First-principles data

r2SCAN+rVV10 predicts that a free-standing (100) film of 6 cation layers cut from antipolar orthorhombic (Pbca) ZrO2 (indexed on a 10.1 × 5.3 × 5.1 Å cell, with 1 × (O replaced by 2 Cl) on each face per 27 Å² cell) (remark: not checked against measurements) has an interlayer separation Δz between cation planes 1 and 2 (plane 1 at the surface, two-face average) of 2.341 Å, an interlayer separation Δz between cation planes 2 and 3 (plane 1 at the surface, two-face average) of 2.713 Å and an interlayer separation Δz between cation planes 3 and 4 (plane 1 at the surface, two-face average) of 2.328 Å.
r2SCAN+rVV10 gives a substrate-free HfO2 film 8 cation layers thick, cut parallel to the (-101) plane of the monoclinic P21/c crystal (with 3 × (O added as a peroxide) on each face per 35 Å² cell) (remark: not checked against measurements) an interlayer separation Δz between cation planes 1 and 2 (plane 1 at the surface, two-face average) of 2.046 Å, an interlayer separation Δz between cation planes 2 and 3 (plane 1 at the surface, two-face average) of 1.988 Å, an interlayer separation Δz between cation planes 3 and 4 (plane 1 at the surface, two-face average) of 1.972 Å and an interlayer separation Δz between cation planes 4 and 5 (plane 1 at the surface, two-face average) of 1.976 Å.